{"formula": "clean Mo(110) vs. amorphous SiO2 with 4.1 OH/nm²", "case": "initial uptake of tris(tert-butoxy)(hydroxy)silane with no inhibitor, 10 Pa precursor partial pressure", "xc": "transition-state theory on rev-vdW-DF2//r2SCAN+rVV10 (no better than guessing on published processes)", "remark": "this method missed its lab check on sticking probabilities; first steps on ideal surfaces, not a film's selectivity; one patch of a glass that a learned potential made; the limits are for a further step that takes 1 s or no time; the slab has a lower form; this approach missed its lab check on selectivity", "lower limit of log10 of the uptake-rate ratio Mo(110)/SiO2 at 150 °C": 0.0, "lower limit of log10 of the uptake-rate ratio Mo(110)/SiO2 at 250 °C": 5.5, "lower limit of log10 of the uptake-rate ratio Mo(110)/SiO2 at 350 °C": 5.8, "upper limit of log10(R_Mo(110)/R_SiO2) for uptake at 150 °C": 5.4, "upper limit of log10(R_Mo(110)/R_SiO2) for uptake at 250 °C": 7.8, "upper limit of log10(R_Mo(110)/R_SiO2) for uptake at 350 °C": 7.7}